## trigonal NaPbLaCl6 (P-31c)
r2SCAN+rVV10 results
magnitude of e²qQ/h at the Cl site: 11.3 MHz
frequency of the uppermost Cl NQR line: 5.98 MHz

## tetragonal MgPd2Ga2 (P4/mbm)
r²SCAN results
magnitude of e²qQ/h at the Pd site: 84.0 MHz
frequency of the uppermost Pd NQR line: 25.2 MHz
electric field gradient (EFG) V_zz at gallium nuclei: -3.86 ×10²¹ V/m²
EFG asymmetry parameter η at the Ga site: 0.04
magnitude of e²qQ/h at the Ga site: 16.0 MHz
frequency of the uppermost Ga NQR line: 7.99 MHz

## hexagonal RbLa2C6O6N6Cl (P6_3/m)
r²SCAN results
magnitude of e²qQ/h at the O site: 7.23 MHz
frequency of the uppermost O NQR line: 1.96 MHz
electric field gradient (EFG) V_zz at nitrogen nuclei: 5.21 ×10²¹ V/m²
EFG asymmetry parameter η at the N site: 0.95
magnitude of e²qQ/h at the N site: 2.58 MHz
frequency of the uppermost N NQR line: 2.54 MHz

## ZnV2Te4 (I41/amd)
r2SCAN+rVV10 results
magnitude of e²qQ/h at the V site: 6.31 MHz
frequency of the uppermost V NQR line: 1.26 MHz
electric field gradient (EFG) V_zz at tellurium nuclei: -8.99 ×10²¹ V/m²
EFG asymmetry parameter η at the Te site: 0.89

## monoclinic Cu2ZnSiSeS3 (Cm)
r²SCAN results
magnitude of e²qQ/h at the Zn site: 9.18 MHz
frequency of the uppermost Zn NQR line: 2.75 MHz
electric field gradient (EFG) V_zz at silicon nuclei: 0.177 ×10²¹ V/m²
EFG asymmetry parameter η at the Si site: 0.42
electric field gradient (EFG) V_zz at selenium nuclei: 23.8 ×10²¹ V/m²
EFG asymmetry parameter η at the Se site: 0.52

## hexagonal Hf3Zr2Ge3 (P6_3/mcm)
r²SCAN results
magnitude of e²qQ/h at the Zr site: 17.6 MHz
frequency of the uppermost Zr NQR line: 5.27 MHz
electric field gradient (EFG) V_zz at germanium nuclei: 7.20 ×10²¹ V/m²
EFG asymmetry parameter η at the Ge site: 0.91
magnitude of e²qQ/h at the Ge site: 34.1 MHz
frequency of the uppermost Ge NQR line: 5.29 MHz

## Ca2TiRuO6 (P21/c)
r²SCAN results
magnitude of e²qQ/h at the Ti site: 4.15 MHz
frequency of the uppermost Ti NQR line: 0.845 MHz
electric field gradient (EFG) V_zz at ruthenium nuclei: -2.58 ×10²¹ V/m²
EFG asymmetry parameter η at the Ru site: 0.26
magnitude of e²qQ/h at the Ru site: 28.7 MHz
frequency of the uppermost Ru NQR line: 8.50 MHz

## tetragonal Sc2ZrZn3 (P4/mmm)
r²SCAN results
magnitude of e²qQ/h at the Zr site: 10.9 MHz
frequency of the uppermost Zr NQR line: 3.28 MHz

## trigonal YTiNbO6 (P-31c)
r²SCAN results
magnitude of e²qQ/h at the O site: 0.863 MHz
frequency of the uppermost O NQR line: 0.242 MHz

## orthorhombic K2Ag2TiTe4 (C222)
r2SCAN+rVV10 results
magnitude of e²qQ/h at the Ti site: 5.13 MHz
frequency of the uppermost Ti NQR line: 1.09 MHz
electric field gradient (EFG) V_zz at tellurium nuclei: 12.6 ×10²¹ V/m²
EFG asymmetry parameter η at the Te site: 0.86

## MgHfZr2 (R3m)
r²SCAN results
magnitude of e²qQ/h at the Hf site: 844 MHz
frequency of the uppermost Hf NQR line: 181 MHz

## rhombohedral CaPt4Ga2Al (R-3m)
r²SCAN results
magnitude of e²qQ/h at the Ga site: 45.9 MHz
frequency of the uppermost Ga NQR line: 22.9 MHz
electric field gradient (EFG) V_zz at aluminum nuclei: -0.89 ×10²¹ V/m²
EFG asymmetry parameter η at the Al site: 0.00
magnitude of e²qQ/h at the Al site: 3.17 MHz
frequency of the uppermost Al NQR line: 0.951 MHz